{"compound": "K2Au2GeSe4", "space_group": "Fddd", "method": "SevenNet-l3i5+D3(BJ) (machine-learned potential)", "cell volume per atom [Å^3/atom]": 27.7}
{"compound": "AuAsF₄", "space_group": "#65", "method": "DFT-PBE", "computed E_g^dir [eV]": 1.005}
{"compound": "TiSiO4", "space_group": "I41md", "system": "-0.75% biaxial strain in the (100) plane", "method": "MACE-MPA-0 (machine-learned potential)", "strain energy per atom [meV/atom]": 2.150, "average in-plane stress (tensile positive) [GPa]": -5.015}
{"compound": "chromium ditelluride", "system": "2D form", "method": "DFT-PBEsol", "remark": "not the ground state", "DOS within ~0.2 eV of E_F [states/eV per atom]": 0.625, "spin polarization near the Fermi level [%]": 70.44, "maximum site-projected spin moment [μ_B]": 2.458}
{"compound": "SrCaTi₂O₆", "space_group": "#65", "system": "+2% biaxial strain in the (001) plane", "method": "DFT (r2SCAN)", "average in-plane stress (tensile positive) [GPa]": 6.191}
{"compound": "La2CdS4", "space_group": "Fd-3m", "system": "at 1.5 GPa", "method": "HSE06@PBE", "computed electronic band gap [eV]": 1.94, "experimental value": "La2CdS4 (Th3P4 type, I-43d) at ambient pressure: band gap = 2.6 eV"}
{"compound": "HInO₂", "space_group": "#31", "system": "+3% uniaxial strain along [001]", "method": "DFT-PBEsol", "remark": "doubtful", "directionally averaged hole effective mass (harmonic mean) [m0]": 1.641}
{"compound": "WCrB₈", "space_group": "#12", "system": "+2.4% biaxial strain in the (001) plane", "method": "MACE-MPA-0 (machine-learned potential)", "strain energy per atom [meV/atom]": 17.08, "average in-plane stress (tensile positive) [GPa]": 13.59}
{"compound": "InBN2", "space_group": "P-6m2", "method": "PET-MAD-S 1.6 (machine-learned potential)", "remark": "doubtful: it includes the strain energy of another functional's geometry", "formation energy from the elements [eV/atom]": 1.13}
{"compound": "Mg₇La", "space_group": "#123", "system": "+1% biaxial strain in the (001) plane", "method": "PBE+D4", "total density of states (TDOS) at E_F [states/eV per atom]": 0.471, "average in-plane stress (tensile positive) [GPa]": 0.529}
{"compound": "Pt2GeSi", "space_group": "Pmc21", "system": "+1.5% biaxial strain in the (001) plane", "method": "DFT (r2SCAN)", "DOS within ~0.2 eV of E_F [states/eV per atom]": 0.236, "strain energy per atom [meV/atom]": 5.123, "average in-plane stress (tensile positive) [GPa]": 3.413}
{"compound": "WRh", "space_group": "P4/mmm", "method": "RPBE", "computed electronic band gap [eV]": 0.00, "experimental value": "WRh (phase not stated): band gap = 0 eV (a metal, no gap)"}
{"compound": "NaBiTeSe", "space_group": "#156", "system": "P3m1 order with 67% unlike pairs", "method": "DFT-PBE", "cell length a [angstrom]": 5.246, "c lattice constant [angstrom]": 13.33, "ρ [g cm⁻³]": 4.585, "avg. NN distance r_NN [angstrom]": 2.841}
{"compound": "AgSbPCl", "space_group": "#38", "system": "at 3 GPa", "method": "PBE+D3(BJ)", "DOS within ~0.2 eV of E_F [states/eV per atom]": 0.189}
{"compound": "CdZn₉", "space_group": "#38", "method": "optB86b-vdW", "DOS within ~0.2 eV of E_F [states/eV per atom]": 0.251}
{"compound": "InAlAsSb", "space_group": "#6", "method": "PBE+D3", "remark": "doubtful: it includes the strain energy of another functional's geometry", "formation energy from the elements [eV/atom]": -0.22}
{"compound": "W₂CGe", "space_group": "#166", "method": "PET-OMAD-S (machine-learned potential)", "remark": "doubtful: it relaxed to a cell whose proportions differ from the given one's by over 8%", "elastic stiffness constant C11 [GPa]": 180.9, "elastic stiffness constant C12 [GPa]": 216.3, "elastic stiffness constant C13 [GPa]": 238.4, "elastic stiffness constant C33 [GPa]": 429.8, "elastic stiffness constant C44 [GPa]": 1.75}
{"compound": "strontium disilicide", "space_group": "#213", "method": "DFT-PBEsol", "remark": "without LO-TO splitting", "highest phonon wavenumber at q = 0 (without LO–TO splitting) [1/cm]": 420}
{"compound": "TiPtSe4", "space_group": "P2/m", "method": "vdW-DF2", "remark": "doubtful: the gap is so narrow that the bands may be crossed or inverted", "computed E_g^dir [eV]": 0.236}
{"compound": "CoCu", "space_group": "#187", "system": "-1.6% uniaxial strain along [11-20]", "method": "DFT-PBEsol", "remark": "doubtful", "uniaxial stress (tension positive) [GPa]": -4.205}
{"compound": "silver lead pyrophosphate", "space_group": "#2", "system": "-3% uniaxial strain along [100], other dimensions held", "method": "DFT-PBEsol", "avg. NN distance r_NN [angstrom]": 1.727, "shortest O nearest-neighbour distance [angstrom]": 1.514, "d_max from O to its first coordination shell [angstrom]": 1.636}
{"compound": "CuPt-ordered Ga₂PAs", "method": "GFN1-xTB (tight binding)", "cell volume per atom [Å^3/atom]": 23.2}
{"compound": "InGaN₂", "space_group": "#156", "system": "+1.5% biaxial strain in the (10-10) plane, other dimensions held", "method": "PET-MAD-S 1.6 (machine-learned potential)", "strain energy per atom [meV/atom]": 7.055, "average in-plane stress (tensile positive) [GPa]": 5.369}
{"compound": "ZrTiSn₂Se₈", "system": "2D form, on the lattice of ZrTiSn2S8", "method": "DFT (LDA)", "EA [eV]": 5.24}